Ta2NbSi3C6 (P3m1), neutral Si-on-C antisite (site 1 of 6), 36-atom cell by r2SCAN -> average outward relaxation of the first-neighbor shell around the defect 0.277 Å, maximum host-atom displacement 0.291 Å
ZrNb2N3 (R32), neutral Nb vacancy (site 2 of 2), 48-atom cell by r2SCAN -> average outward relaxation of the first-neighbor shell around the defect 0.077 Å, maximum host-atom displacement 0.080 Å
Tl2PbHfS4 (C2/c), neutral Tl vacancy, 32-atom cell by r2SCAN -> average outward relaxation of the first-neighbor shell around the defect 0.019 Å, maximum host-atom displacement 0.158 Å
NbFe4Pd (F-43m), neutral Nb-on-Pd antisite, 24-atom cell by r2SCAN -> average outward relaxation of the first-neighbor shell around the defect 0.006 Å, maximum host-atom displacement 0.058 Å
thallium(I) orthoborate (No. 176), neutral O vacancy defect (Vac_O), supercell of 28 atoms by r2SCAN -> average outward relaxation of the first-neighbor shell around the defect 0.012 Å, maximum host-atom displacement 0.296 Å
Fe3CrTa4 (No. 123), neutral Fe vacancy defect (Vac_Fe) (site 1 of 2), supercell of 32 atoms by r2SCAN -> average outward relaxation of the first-neighbor shell around the defect -0.035 Å, maximum host-atom displacement 0.038 Å
D019 trinickel aluminide, neutral Ni vacancy defect (Vac_Ni), supercell of 24 atoms by r2SCAN -> average outward relaxation of the first-neighbor shell around the defect -0.022 Å, maximum host-atom displacement 0.081 Å
Pt3Hf5 (No. 193), neutral Hf-on-Pt antisite defect (Hf_Pt), supercell of 32 atoms by r2SCAN -> average outward relaxation of the first-neighbor shell around the defect 0.042 Å, maximum host-atom displacement 0.129 Å
ScY3La12 (No. 123), neutral Y-on-La antisite defect (Y_La) (site 5 of 5), supercell of 32 atoms by r2SCAN -> average outward relaxation of the first-neighbor shell around the defect -0.019 Å, maximum host-atom displacement 0.039 Å
Cd5ZnS5Te (Cm), neutral S vacancy (site 5 of 5), 36-atom cell by r2SCAN -> average outward relaxation of the first-neighbor shell around the defect -0.023 Å, maximum host-atom displacement 0.831 Å
HgRhF6 (R-3), neutral Hg vacancy, 32-atom cell by r2SCAN -> average outward relaxation of the first-neighbor shell around the defect 0.012 Å, maximum host-atom displacement 0.112 Å
Ni5CoSi6 (No. 25), neutral Si vacancy defect (Vac_Si) (site 4 of 6), supercell of 48 atoms by r2SCAN -> average outward relaxation of the first-neighbor shell around the defect 0.104 Å, maximum host-atom displacement 0.185 Å